formula, symmetry, case, method, remark, result
B2PN, P-4m2, -0.8% biaxial strain in the (001) plane, PBE+D3, -, softest optical mode frequency at q = 0 (negative if unstable) 418.6 1/cm
InScNP, P3m1, -, DFT-PBE, -, softest optical mode frequency at q = 0 (negative if unstable) 91.67 1/cm
BN, -, sheet, DFT-PBE, -, softest optical mode frequency at q = 0 (negative if unstable) 804.5 1/cm
CuAlTe2 (copper aluminium ditelluride), P3m1, -, DFT-PBEsol, -, softest optical mode frequency at q = 0 (negative if unstable) 33.00 1/cm
Pb2SSe, -, sheet, WC, doubtful, softest optical mode frequency at q = 0 (negative if unstable) 27.54 1/cm
CN4Ti3V2, R-3m, -, GFN1-xTB (tight binding), -, softest optical mode frequency at q = 0 (negative if unstable) 103.5 1/cm
AsKMg, P4/nmm, -, DFT-PBE, -, softest optical mode frequency at q = 0 (negative if unstable) 98.50 1/cm
As2Mg3O2Sr2, I4/mmm, -, MACE-MPA-0 (machine-learned potential), -, softest optical mode frequency at q = 0 (negative if unstable) 87.17 1/cm
BiSbS3, R3m, -, MACE-MPA-0+D3(BJ) (machine-learned potential), -, softest optical mode frequency at q = 0 (negative if unstable) 47.69 1/cm
BaSi2 (barium silicide), P6/mmm, -, DFT-PBEsol, -, softest optical mode frequency at q = 0 (negative if unstable) -80.85 1/cm
GeSiSn2, P3m1, -, PET-MAD-S 1.6 (machine-learned potential), -, softest optical mode frequency at q = 0 (negative if unstable) 40.42 1/cm
1T-hafnium(IV) selenide, P-3m1, -, rev-vdW-DF2, -, softest optical mode frequency at q = 0 (negative if unstable) 95.78 1/cm
Al2NP, R3m, under +1.12% shear between [0001] and [1-100], MACE-MPA-0+D3(BJ) (machine-learned potential), -, softest optical mode frequency at q = 0 (negative if unstable) 154.3 1/cm
TiSnS3Se, P3m1, -, PET-OMat-S+D3(BJ) (machine-learned potential), -, softest optical mode frequency at q = 0 (negative if unstable) 32.05 1/cm
Ba2CuHgO4, P4/mmm, "under biaxial strain of +3% in the (001) plane, other dimensions fixed", DFT (LDA), -, softest optical mode frequency at q = 0 (negative if unstable) 51.84 1/cm
Mg2O3Zn, I4/mmm, -, DFT (LDA), -, softest optical mode frequency at q = 0 (negative if unstable) 169.4 1/cm
Co2Fe3Ni7, P-4m2, -, MEAM (force field), -, softest optical mode frequency at q = 0 (negative if unstable) 103.8 1/cm
ZrS2 (zirconium disulphide), -, 2D form, DFT (LDA), -, softest optical mode frequency at q = 0 (negative if unstable) 161.4 1/cm
SSe5Sn3, R3, -, PET-OMAD-S+D3(BJ) (machine-learned potential), -, softest optical mode frequency at q = 0 (negative if unstable) 65.17 1/cm
GaInSe2, R3m, biaxially strained by -2.4% in the (0001) plane, PBE+D3(BJ), -, softest optical mode frequency at q = 0 (negative if unstable) 46.59 1/cm
HfZrO4, I41md, -, DFT-PBE, -, softest optical mode frequency at q = 0 (negative if unstable) 72.00 1/cm
C2TaTi, Pmmn, under +1.5% shear between [001] and [100], DFT-PBEsol, -, softest optical mode frequency at q = 0 (negative if unstable) 130.8 1/cm
In2SSe, P-6m2, -, rev-vdW-DF2, -, softest optical mode frequency at q = 0 (negative if unstable) 17.59 1/cm
BGaSb2, C2/m, -, SevenNet-0 (machine-learned potential), -, softest optical mode frequency at q = 0 (negative if unstable) 55.34 1/cm
BaCa2S3, P-3m1, -, DFT-PBEsol, -, softest optical mode frequency at q = 0 (negative if unstable) 87.15 1/cm; average high-frequency dielectric constant 5.288
WMo3S8, Imm2, -, MACE-MPA-0+D3(BJ) (machine-learned potential), -, softest optical mode frequency at q = 0 (negative if unstable) 22.52 1/cm
Au2Li, P6/mmm, -, PBE+D3(BJ), -, softest optical mode frequency at q = 0 (negative if unstable) -38.03 1/cm
cubic Laves phase CaPd2, -, -, DFT-PBEsol, -, softest optical mode frequency at q = 0 (negative if unstable) 73.70 1/cm
nickeline (nickel monoarsenide), -, biaxially strained by -0.8% in the (0001) plane, SevenNet-0 (machine-learned potential), -, softest optical mode frequency at q = 0 (negative if unstable) 92.13 1/cm
B4P2AsSb, Pmm2, +2% uniaxial strain along [001], MACE-MPA-0 (machine-learned potential), -, softest optical mode frequency at q = 0 (negative if unstable) 104.6 1/cm
Cl3Cu4I, P-43m, "under biaxial strain of -3% in the (111) plane, other dimensions fixed", MACE-MPA-0 (machine-learned potential), -, softest optical mode frequency at q = 0 (negative if unstable) 32.96 1/cm
GaN (gallium mononitride), -, biaxially strained by -1.5% in the (0001) plane, PET-OMat-S (machine-learned potential), -, softest optical mode frequency at q = 0 (negative if unstable) 138.6 1/cm